DFT results

formula, symmetry, system, theory, result
Ti2Nb5, I4/mmm, -, r²SCAN, mean Bader charge (Ti) 0.55 e; mean Bader charge (Nb) -0.22 e
Ca3Bi2Te6, R-3m, -, r2SCAN+rVV10, hole mass (in the ab plane) 0.54 m_e; hole mass (along c) 10 m_e
Sc5Ge2Bi, I4/mcm, -, r²SCAN, quadrupole coupling size (Bi) 34.0 MHz; highest NQR line (Bi) 5.66 MHz
Y₄AuO₇, C2/m, -, r²SCAN, daylight through a 10 nm film 96 %; width of hyperbolic range 1.35 eV; mean interband ε2 from 800 to 2500 nm 0.00
Bi₂(SeO₃)₂(SeO₄), C2/c, -, r²SCAN, bulk modulus 35 GPa
SrZr₃N₄, R3̄m, -, r²SCAN, absorption of a small sphere in water (400 to 700 nm) 33 μm²/μm³; absorption of a small sphere in water (700 to 1350 nm) 8.3 μm²/μm³
Cs₃CeY₂S₆, C2/m, -, r2SCAN+rVV10, electron density of states mass 0.88 m_e; effective density of conduction states at 300 K 2.1e+19 per cm³; distance to the next conduction band of its spin 0.33 eV; distance to the conduction bottom of the other spin 0.05 eV; hole density of states mass 20 m_e; effective density of valence states at 300 K 2.3e+21 per cm³
IrPdBi₆, R3̄, Ir-193 Mossbauer data, r2SCAN+rVV10, isomer shift against Ir metal (Ir) -0.33 mm/s
TiMo₄Al, C2/m, -, r²SCAN, quadrupole coupling size (Al) 3.39 MHz; highest NQR line (Al) 0.934 MHz
KBrF2, R-3m, -, r²SCAN, electron mass (in the ab plane) 1.8 m_e; electron mass (along c) 0.69 m_e
Li2OsO4, P-1, -, HSE06, calculated least direct gap 1.96 eV
Li₄FePtO₆, C2, -, r2SCAN+U, calculated whole band gap of the insulating spin 2.30 eV